DFT results

tetragonal GeO₂, interstitial silicon (Siᵢ) diffusion, path: the lowest for long-range travel along one line, charge +4 / PBEsol (remark: not checked against measurements) / diffusion barrier 0.75 eV / migration volume (positive if pressure raises the barrier) -0.1 Å³ / biaxial strain sensitivity of the activation energy for migration, (001) plane, tension positive 20 meV/% / dE_m/dε (uniaxial stress ∥ [100], tensile ε > 0) 5 meV/%
diffusion of the Si vacancy along the coincidence interface of tetragonal WSi2(110) with Si-terminated 3C-SiC(111), 4:9 coincidence cell, rotation angle 0.2°, SiC strained by -1.7% and -2.5% / r²SCAN (remark: this method missed its lab check; an idealized interface) / migration energy along [1̄11] 0.76 eV / Ea for in-plane migration perpendicular to [1̄11] 0.76 eV / migration barrier along the easiest direction, referenced to bulk 0.08 eV / migration barrier in the easiest direction minus the bulk's, plus the segregation energy -0.32 eV
diamond-cubic Ge (Fd-3m), Pt migration by the interstitial mechanism, path: the lowest for long-range travel, charge 0 / HSE06 / diffusion barrier 0.46 eV
fluorite-type CoSi₂ (Fm3̄m), titanium–vacancy pair moving on the cobalt sublattice, path: the lowest for long-range travel / r²SCAN (remark: not checked against measurements) / diffusion barrier 2.94 eV / migration volume (positive if pressure raises the barrier) 7.3 Å³ / strain derivative of the migration barrier for biaxial strain in the (001) plane (tensile positive), minimum over orientations -209 meV/% / strain derivative of the migration barrier for biaxial strain in the (001) plane (tensile positive), maximum over orientations 66 meV/% / (∂Em/∂ε)_min over orientations, uniaxial stress along [100], tension positive -109 meV/% / largest (most positive) strain coefficient of the migration energy among orientations, under uniaxial tension along [100] 63 meV/%
corundum (Al₂O₃), interstitial calcium (Caᵢ) diffusion, path: the lowest for long-range travel, charge +2 / r²SCAN (remark: not checked against measurements) / diffusion barrier 3.38 eV / migration volume (positive if pressure raises the barrier) 7.1 Å³ / biaxial strain sensitivity of the activation energy for migration, (001) plane, tension positive 295 meV/% / (∂Em/∂ε)_min over orientations, uniaxial stress along [100], tension positive 79 meV/% / largest (most positive) strain coefficient of the migration energy among orientations, under uniaxial tension along [100] 118 meV/%
beta-Ga₂O₃, boron–vacancy pair moving on the gallium sublattice, path: the lowest for long-range travel along one line, charge -3 / PBEsol (remark: not checked against measurements) / diffusion barrier 2.01 eV
hexagonal MoC (P6̄m2), interstitial ruthenium (Ruᵢ) diffusion / optB86b-vdW on r2SCAN geometries (remark: not checked against measurements) / Em in the (001) plane 1.06 eV / upper-bound activation energy for migration in three dimensions 2.99 eV / formation energy of the highest transition state for Ru migration, referenced to bulk Ru 10.02 eV
fcc Al, interstitial helium (Heᵢ) diffusion, path: the lowest for long-range travel / PBEsol / diffusion barrier 0.16 eV
β-Si3N4 (P63/m), Br migration by the interstitial mechanism, path: the lowest for long-range travel along one line, charge +1 / HSE06 (remark: not checked against measurements) / diffusion barrier 0.43 eV / migration volume (positive if pressure raises the barrier) -1.5 Å³ / biaxial strain sensitivity of the activation energy for migration, (001) plane, tension positive 44 meV/% / (∂Em/∂ε)_min over orientations, uniaxial stress along [100], tension positive -114 meV/% / largest (most positive) strain coefficient of the migration energy among orientations, under uniaxial tension along [100] 122 meV/%
Ti5Si3 (P63/mcm), Sn migration by the interstitial mechanism / PBEsol on r2SCAN geometries (remark: not checked against measurements; a structure wasn't relaxed in its final electronic state) / migration energy along [001] 2.87 eV / upper-bound activation energy for migration in three dimensions 5.67 eV / formation energy of the highest transition state for Sn migration, referenced to bulk Sn 3.72 eV / true interstitial energy above the ground-state configuration on a host lattice site 1.18 eV / migration barrier for purely interstitial diffusion, without occupying a host lattice site 1.69 eV
Ni vacancy on Si-terminated fluorite NiSi2(111), most stable bulk-truncated termination / r²SCAN (remark: this method missed its lab check on pure metals' adatoms; a lower path may exist; a lower form of the defect may exist; this ideal face wouldn't be stable in equilibrium) / Em 1.90 eV
diamond cubic Si (Fd3̄m), interstitial hafnium (Hfᵢ) diffusion, path: the lowest for long-range travel, charge +1 / HSE06 (remark: a change of spin could lower the barrier) / diffusion barrier 2.55 eV
NiAl (Pm-3m), Au migration by the vacancy mechanism, on Ni's site, paired with a vacancy of Ni / RPBE on r2SCAN geometries (remark: not checked against measurements; an upper bound; activation energies built on it missed their lab check) / migration energy for three-dimensional diffusion 2.39 eV / E_saddle,max (solute hops) − E_min (solute–vacancy pair) 1.88 eV
diffusion of the Si self-interstitial in bulk C54 TiSi2 / RPBE (remark: the same calculation in r2SCAN missed its lab check) / migration barrier Em 0.08 eV
TaSi2 (P6222), Mg migration by the vacancy mechanism, on Si's site, paired with a vacancy of Si / PBEsol on r2SCAN geometries (remark: not checked against measurements; activation energies built on it missed their lab check) / migration energy along [001] 0.98 eV / upper-bound activation energy for migration in three dimensions 1.30 eV / E_saddle,max (solute hops) − E_min (solute–vacancy pair) 0.45 eV
diffusion of the Ir vacancy along the Σ5 (310)[001] symmetric tilt grain boundary in CsCl-type IrAl / PBEsol (remark: not checked against measurements) / migration energy along [001] 2.70 eV / migration energy along [13̄0] 3.63 eV / migration barrier along the easiest direction, referenced to bulk -1.88 eV / migration barrier in the easiest direction minus the bulk's, plus the segregation energy -1.33 eV